Simulation summary

With r²SCAN, we obtain for FeSnPb in Ima2 a mean distance from Pb to its 15 nearest neighbours of 3.331 Å.